Computed values

Formula & Space group & Case & Theory & Remark & Result \\
\hline
RbCrSe2 & R-3m & (11-20) surface, 3.8 Å film & HSE06 hybrid DFT & - & total magnetic moment per atom 0.75 μ_B/atom \\
Ga$_{6}$InSb$_{7}$ & Cm & neutral Sb vacancy (V$_{\mathrm{Sb}}$) (site 7 of 7), pure-element reservoirs, 42-atom supercell & rMS-RPBEl & doubtful: it includes the strain energy of another functional's geometry & energy of formation 2.58 eV \\
Ge$_{2}$Ru$_{2}$Yb & I4/mmm & (100) face, 10.5-Å-thick slab & r²SCAN+SOC & doubtful: it includes the strain energy of another functional's geometry & surface energy γ 1.92 J/m2 \\
Cs3IrF6 & C2/m & (010) surface, 12.8 Å film & DFT (PBEsol) & - & ionisation energy 3.52 eV \\